Computed values

SevenNet-0 (machine-learned potential) predicts that BeAu2GeO4 [I-4] has a V/N of 13 Å³/atom. MVS gives Fe3Pt2Ni5 [P3m1] a net spin moment of 1.3 μB per atom. r2SCAN gives PbCs2Cl5Br [I4mm, #107] a V/N of 34 Å³/atom. HSE06 gives AlLuZnSe4 [I-4, #82] (under 1 GPa) an onset energy of strong light absorption (abs. coeff. 10/μm) of 3.668 eV, a reflectance at 589 nm of 24.39 %, an index of refraction n for 589 nm light of 2.952, an imaginary part of the refractive index at 589 nm of 0.000, an index of refraction n for 193 nm light of 2.215 and an imaginary part of the refractive index at 193 nm of 2.267.